Q: What does HSE06-D3(BJ)//r²SCAN+rVV10 give for the reaction Si2H6(g) → SiH3* + SiH3* (dissociative adsorption) at two neighbouring top atoms (bare Si and bare Si) on Si(111) surface with its remaining dangling bonds terminated by H (1.15 nm² simulation cell) (remark: r2SCAN+rVV10 missed its lab check on barriers)?
A: The activation barrier (from the adsorbed state) is 0.62 eV, the transition-state energy (relative to the separated reactants) is 0.09 eV, the reverse barrier is 3.13 eV and the overall barrier (largest rise from any state to a later one) is 0.62 eV.

Q: What does r²SCAN+rVV10 give for the etch step (*O)4Si + H2O(g) → (*O)3Si(OH) + *OH (H2O breaking the Si-O back bond) on bare α-quartz SiO2(0001), closed by siloxane bridges (lateral cell size: 1.44 nm²) (remark: this method missed its lab check on barriers; a higher saddle may lie on the way)?
A: The activation barrier (from the adsorbed state) is 2.40 eV, the transition-state energy (relative to the separated reactants) is 2.20 eV and the reverse barrier (from an intermediate) is 0.59 eV.